formula	symmetry	functional	result
Am3O3Sb	C2/m	r2SCAN	site-projected magnetic moment of Sb -0.24 μB
CSc5Se5	C2/m	r2SCAN	real part of the dielectric function at 633 nm 11; optical dielectric constant (imaginary part, 633 nm) 3.6
C8H8EuNO9	P-1	r2SCAN+rVV10	modulus of rigidity (G) 12.4 GPa; E-modulus 32.7 GPa; transverse contraction ratio 0.31; density 2.61 g/cm³; B 24.0 GPa; Ranganathan–Ostoja-Starzewski anisotropy index 5.7
AlHf2Ir3	P6_3/mmc	r2SCAN	mean Hf Bader volume 13.3 Å3; mean Ir Bader volume 22.0 Å3; mean Al Bader volume 5.1 Å3